Computed values

CdPbSSe (space group R3m, no. 160) (-1% isotropic strain within the (10-10) plane) was studied in DFT-PBEsol, where its energy relative to the unstrained cell equals 1.615 meV/atom and its mean in-plane stress, positive in tension equals -0.993 GPa. SnRuAs$_2$ (space group R3m, no. 160) (P = 2 GPa) was studied in TPSS, where its calculated band gap equals 0.00 eV. TiO2 (space group P3221) (-1.6% uniaxial strain along [1-100]) was studied in DFT-PBEsol, where its energy relative to the unstrained cell equals 0.860 meV/atom and its uniaxial stress, positive in tension equals -0.775 GPa. Y3C2Br (space group P-3m1) (-0.75% biaxial strain in the (0001) plane) was studied in DFT (LDA) (remark: doubtful: the gap is so narrow that the bands may be crossed or inverted), where its calculated smallest direct gap equals 0.021 eV.